Computed values

| Formula | Space group | System | Theory | Remark | Only stable charge [e] |
|---|---|---|---|---|---|
| galena (PbS) | Fm-3m, no. 225 | interstitial palladium atom (Pd(i)) | HSE06 hybrid DFT | a lower state may be missing; a further charge may be stable; this method missed its lab check | 0.00 |
| cubic In3AlAs4 | P-43m, no. 215 | substitutional erbium impurity at the aluminum site (Er(Al)), alloy with ordered site occupancies | HSE06 hybrid DFT | - | 0.00 |
| antimonselite (Sb2Se3) | - | interstitial sodium atom (Na(i)) | r2SCAN+rVV10 with HSE06 band edges | the carriers may be the host's own; a lower state may be missing; a further charge may be stable | 1 |
| 2H-MoSe2 | P63/mmc | Te on Se's site | HSE06 hybrid DFT | - | 0.00 |